According to r²SCAN+SOC, TiRh₅Zn₂ (I4/mmm) has an electronic density of states near the Fermi level (within about 0.4 eV) of 0.599 states/eV per atom.

According to MACE-MPA-0 (machine-learned potential), Ti₆Pb₂O (P3̄m1) (remark: without LO-TO splitting) has a maximum zone-center phonon frequency (no LO-TO splitting) of 448 cm⁻¹.

At the HSE06 level, the Ni_Ag defect in LaYAgZn (F4̄3m) (1 in 8) shows a substitution energy E_sub of 0.14 eV.

At the LDA level, the Bi_Ti defect (3-fold site) in Ti₂Mo₂S₇Te (P3m1) (1 in 8) shows an electronic density of states near the Fermi level (within about 0.4 eV) of 0.372 states/eV per atom and a maximum spin magnetic moment on a single atom of 0.000 Bohr magnetons.

At the r2SCAN level, Y4RuNi3 (P4/mmm) shows a cell parameter a of 3.380 angstrom and a cell length c of 13.46 angstrom.

At the PBEsol level, Sc₄O(110) surface (Cmce) (11.2 Å film) shows a WF of 2.94 eV.

At the PBEsol level, Mn₂GaGe(100) surface (I4mm) (5.4 Å film) (remark: doubtful) shows a ⟨dNN⟩ of 2.399 angstrom, a slab thickness between the outermost nuclei of 4.337 angstrom and a closest atom–atom distance of 2.301 angstrom.

At the r2SCAN level, the neutral V_Mg defect (site 3 of 3) in Mg₃Ru (I4/mmm) (32-atom cell) shows an electronic density of states near the Fermi level (within about 0.4 eV) of 0.537 states/eV per atom.